When a neutral vacant Li site in Cl6 Fr2 In1 Li1 (space group Fm-3m) (supercell of 40 atoms) is calculated with r2SCAN+D4 (remark: doubtful), the total spin magnetic moment of the cell is 0.987 Bohr magnetons.
When a Pt atom occupying a Ta lattice site in S2 Ta1 (space group R-3m) (site fraction 1/8) is calculated with DFT (LDA), the D(E) averaged from about 0.4 eV below to about 0.4 eV above E_F is 0.478 states/eV per atom.
We ran DFT (r2SCAN) on an Ag atom occupying a Mg lattice site in F6 Mg1 Mn1 Rb2 (space group P4/mmm) (site fraction 1/4) (remark: not the ground state) and found that its energy of substitution is 6.46 eV.
We ran r2SCAN+D3(BJ) on Hf1 Nb1 Pt1 S6 (space group P3m1) and found that its lattice constant a is 3.517 Å and its c-axis lattice parameter is 16.98 Å.
When the (010) surface of MnBiS2Cl (space group Pnma) (7.7 Å film) is calculated with TASK (remark: not the ground state), the maximum local spin moment is 4.594 Bohr magnetons.
We ran DFT (r2SCAN) on the (1 0 0) face of As1 Cd1 Cs2 H1 (space group P21/m) (t_film = 14.5 Å) and found that its EA is 0.57 eV.
When Ag2InSe2S (space group Cc) is calculated with SCAN+rVV10 (remark: doubtful: it includes the strain energy of another functional's geometry), the E_f is -0.28 eV atom⁻¹.
When Co4 Ge6 Si1 Sn1 (space group Cm) is calculated with DFT (r2SCAN), the mean atomic volume is 14.5 Å^3/atom.
We ran DFT (PBEsol) on UAs2 (space group P4/nmm) and found that its net spin moment is 0.44 μB per atom.
We ran DFT (r2SCAN) on the (0 1 0) face of Ge1 La6 Se5 (space group C2/m) (t_film = 19.3 Å) and found that its D(E) averaged from about 0.2 eV below to about 0.2 eV above E_F is 0.499 states/eV per atom.
When the (0 0 1) face of Ag2 Au3 In1 (space group P2/m) (t_film = 19.2 Å) is calculated with DFT (r2SCAN), the electron work function is 4.44 eV.
When As1 Ca4 Cd2 P1 Sb2 (space group Cm) is calculated with DFT (r2SCAN), the E_f is -1.02 eV atom⁻¹.
We ran optB88-vdW on CoAg2Cu (space group Pmm2) (remark: doubtful: it includes the strain energy of another functional's geometry) and found that its E_f is 0.32 eV atom⁻¹.
When the (11-20) face of Au2 Sn3 (space group R-3c) (t_film = 10.9 Å) is calculated with DFT (PBEsol), the calculated E_gap is 0.00 eV.
We ran DFT (LDA) on a neutral vacant C site (site 2 of 6) in C3 Mo1 Si1 Ti1 (space group P3m1) (pure-element reservoirs, 48-atom supercell) (remark: doubtful: it includes the strain energy of another functional's geometry) and found that its E_f is -0.18 eV.
We ran DFT (LDA) on the (1 1 0) face of Ga1 Ni4 Pt4 (space group I4/mmm) (t_film = 11.1 Å) and found that its D(E) averaged from about 0.2 eV below to about 0.2 eV above E_F is 1.502 states/eV per atom, its spin polarization near the Fermi level is -21.43 % and its maximum local spin moment is 0.308 Bohr magnetons.
We ran PET-MAD-S 1.6 (machine-learned potential) on Au2 Cu1 Sn3 (space group P6322) and found that its bulk modulus B_0 is 81 GPa.
We ran DFT (r2SCAN) on the (1 1 0) face of Cu4 Pd5 (space group I4/mmm) (t_film = 17.0 Å) and found that its electron work function is 4.95 eV.
When Au8 La1 Pt4 (space group I4/mmm) is calculated with r2SCAN+SOC, the E_f is -0.30 eV atom⁻¹.
We ran PBEsol+DMFT on the (1 1 0) face of Al3 Co2 Nb1 (space group P4/mmm) (t_film = 4.0 Å) and found that its largest screened d-shell local moment in the paramagnetic phase is 0.368 Bohr magnetons, its highest instantaneous on-site magnetic moment of the d electrons is 1.757 Bohr magnetons and its quasiparticle mass enhancement is 1.584.
We ran PBEsol+DMFT on a neutral Ni vacancy in NiBi2O6 (space group Pnnm) (36-atom cell) and found that its largest screened d-shell local moment in the paramagnetic phase is 0.535 Bohr magnetons and its highest instantaneous on-site magnetic moment of the d electrons is 1.248 Bohr magnetons.
We ran DFT (PBEsol) on As1 Fr8 Hg2 P3 (space group Pm) (remark: doubtful: it relaxed to a cell whose proportions differ from the given one's by over 8%) and found that its E_mix (ref. Fr4HgP2 and Fr4HgAs2, both R-3m) is 0.487 meV atom⁻¹.
When B2 C1 V6 (space group R-3) is calculated with DFT (r2SCAN), the E_f is -0.35 eV atom⁻¹.
We ran DFT (LDA) on a sheet of S3 Se2 Sn3 Te1 (space group Cm) (1-layer) (remark: doubtful) and found that its E_vac − E_VBM is 5.88 eV.
When Fe2 Ir1 (space group C2/m) is calculated with HISS, the calculated E_gap is 0.00 eV.
When B1 Ga4 In1 P6 (space group P3m1) is calculated with rev-vdW-DF2, the calculated width of the largest electronic gap close to E_F is 0.216 eV and the calculated highest occupied to lowest unoccupied eigenvalue gap is 0.216 eV.
When Au4 Ba7 Ca4 Zr1 (space group Imm2) (long dopant–dopant distance) is calculated with DFT (PBEsol), the D(E) averaged from about 0.4 eV below to about 0.4 eV above E_F is 1.026 states/eV per atom.
We ran DFT (r2SCAN) on Ag3 As2 K3 (space group R-3m) and found that its harmonic average of the effective mass of holes over crystal directions is 0.580 mₑ, its Hill-averaged shear modulus G_H is 12.09 GPa, its Young's modulus E in the Hill approximation is 31.50 GPa, its elastic stiffness constant C11 is 45.90 GPa, its elastic stiffness constant C12 is 13.71 GPa and its elastic stiffness constant C13 is 17.95 GPa.
When Al3 Ni2 Rh1 (space group P4/mmm) is calculated with MACE-MPA-0 (machine-learned potential), the elastic stiffness constant C44 is 110.1 GPa, the Poisson's ratio from the Hill-averaged bulk and shear moduli is 0.303, the longitudinal sound velocity v_l (polycrystalline) is 6.597 km/s, the transverse elastic wave velocity in the polycrystal is 3.509 km/s and the elastic-constant Debye temperature T_D is 502.7 K.
When In1 Np2 Pd2 (space group P4/mbm) is calculated with DFT (r2SCAN) (remark: not the ground state), the net spin moment is 1.60 μB per atom.
We ran SevenNet-l3i5 (machine-learned potential) on B2 Fe1 Mn2 (space group P4/mbm) and found that its mean atomic volume is 8.7 Å^3/atom.
When a neutral Cu vacancy in YV4Cu3O12 (space group Im-3) (40-atom cell, from the pure elements) is calculated with BEEF-vdW (remark: doubtful: it includes the strain energy of another functional's geometry), the E_f is -0.20 eV.